First-principles data

formula	space group	case	theory	mean atomic volume [A^3/atom]
Sn<sub>2</sub>NbLa	Cmcm, orthorhombic	-	DFT-r2SCAN	26
CrAlNiLi<sub>2</sub>O<sub>5</sub>	R3m, rhombohedral	-	r²SCAN+U	9
ZnSrTe<sub>2</sub>	Pmn2<sub>1</sub>, orthorhombic	treated as non-magnetic	DFT-r2SCAN	33
Zr<sub>3</sub>ScN<sub>5</sub>	C2/m, monoclinic	treated as non-magnetic	DFT-r2SCAN	12
Y<sub>4</sub>O<sub>5</sub>	C2/m, monoclinic	-	r²SCAN+rVV10	15
WIn<sub>2</sub>N<sub>2</sub>	P6<sub>3</sub>/mmc, hexagonal	-	DFT-r2SCAN	16
Sb<sub>2</sub>SiSe<sub>5</sub>	Cmc2<sub>1</sub>, orthorhombic	-	r²SCAN+rVV10	31
Mg2Sc2O5	Cm	-	DFT-r2SCAN	11